Task: estimate the MACE-MPA-0+D3(BJ) (machine-learned potential) result for a 2D sheet of rhombohedral cadmium chloride (CdCl2) (R-3m, No. 166) (1-layer slab).
Answer: cleavage energy 0.2 J/m²

Q: What does DFT (PBEsol) give for a neutral Mn vacancy in SrMnO3 (I4/mcm) (40-atom cell)?
A: The mean outward shift of the defect site's first shell of neighbours is 0.149 Å and the largest shift of a host atom is 0.159 Å.

Task: estimate the PBE+D3(BJ) result for monoclinic ordered Sn0.5Ge0.5Se2 (C2/m, No. 12).
Answer: energy of formation -0.2 eV per atom

Task: estimate the PET-OMAD-S+D3(BJ) (machine-learned potential) result for a 2D sheet of monoclinic ordered WS1.5Se0.5 (Cm, No. 8) (thickness of 5 layers).
Answer: cleavage energy 1.0 J/m²

Task: estimate the SevenNet-0 (machine-learned potential) result for neutral F at an interstitial site (F_i) in cubic germanium nitride (Ge3N4) (I-43d, No. 220) (28-atom cell, N-rich growth conditions).
Answer: defect formation energy 1.3 eV

Q: What does HSE06 hybrid DFT give for monoclinic SnSi2 (C2/m, No. 12)?
A: The computed band gap is 0.9 eV.

Q: What does PET-OMat-S (machine-learned potential) give for a (11-20) slab of rhombohedral barium hexafluorogermanate (BaGeF6) (R-3m, No. 166) (11.2-Å-thick slab)?
A: The surface energy is 0.2 J/m².

Q: What does r2SCAN meta-GGA give for B substituting for N (BN) (site 1 of 3) in triclinic Ti6CN5 (P-1, No. 2) (sublattice concentration 1/10)?
A: The density of states within about 0.4 eV of the Fermi level is 0.351 states/eV per atom.

Q: What does AM05 give for a neutral N-site vacancy (VN) (site 3 of 8) in monoclinic Sn2Si3GeN8 (Pm, No. 6) (28-atom supercell) (remark: doubtful)?
A: The computed widest gap near the Fermi level is 1.119 eV.

Q: What does DFT (PBEsol) give for a neutral Al-on-P antisite defect (AlP) in rhombohedral ordered AlP0.5As0.5 (R3m, No. 160) (biaxial ε∥ = +4.5% in (0001) ({111} in cubic indices), 28 atoms/cell, μi from the pure elements)?
A: The defect formation energy is 3.4 eV.

Task: estimate the PBE+D3(BJ) result for a neutral Sb vacancy in SbSeBr (Pnma) (24-atom cell, from the pure elements).
Answer: defect formation energy 2.4 eV

Task: estimate the DFT (PBEsol) result for O substituting for F (OF) (3-fold site) in cotunnite strontium fluoride (sublattice concentration 1/16).
Answer: lattice constant a 6.277 Å, lattice constant b 3.754 Å, lattice constant c 7.428 Å, mean distance from the doped site to its 3 nearest neighbours 2.665 Å and change in volume per atom 0.352 %

Task: estimate the DFT (PBE) result for N substituting for O (NO) (next to 3 Ca and 3 Sr) in trigonal Sr2CaO3 (P-3m1, No. 164) (-2.4% (0001) biaxial strain ({111} of the parent cubic lattice), 16.7% N-doped).
Answer: lattice constant a 3.508 Å, lattice constant c 9.103 Å, mean distance from the doped site to its 6 nearest neighbours 2.594 Å and change in volume per atom 1.784 %

Q: What does MACE-MPA-0 (machine-learned potential) give for monoclinic Mg3ZnSi4O12 (C2, No. 5)?
A: The shear modulus (Hill average) is 53.84 GPa, the Young's modulus (Hill average) is 134.8 GPa, the highest zone-centre vibration of the computed cell is 1035 cm⁻¹, the Poisson's ratio (Hill average) is 0.252, the longitudinal speed of sound in a polycrystal is 7.102 km/s and the transverse speed of sound in a polycrystal is 4.088 km/s.

Task: estimate the DFT-LDA result for a sheet of TaWMoS6 (Cm) (2 layers).
Answer: work function 6.1 eV

Q: What does DFT (PBE) give for a 2D sheet of Zn2PI (remark: doubtful)?
A: The ionization potential is 4.1 eV.